DFT results

Q: What does optB86b-vdW on r²SCAN geometries give for Nb at the Ni position in Ni$_{3}$Si in Pm$\bar{3}$m, No. 221 (chemical-potential range limited by precipitation of the pure elements or by vacancies forming spontaneously, without other compounds as competing phases) (remark: not checked against measurements)?
A: The solution energy of Nb under Ni-rich conditions, relative to bulk Nb is 1.12 eV and the solution energy of Nb under Si-rich conditions, relative to bulk Nb is 0.52 eV.

Task: estimate the PBEsol on r²SCAN geometries result for an excess Ta atom in non-crystalline SiO$_{2}$ (q = +3, E$_{F}$ = E$_{g}$/2 above the VBM, average of the lowest-energy sites of all cells) (remark: not checked against measurements; a learned potential made the glass).
Answer: heat of solution relative to bulk Ta 6.28 eV and insertion energy relative to an isolated Ta atom -2.66 eV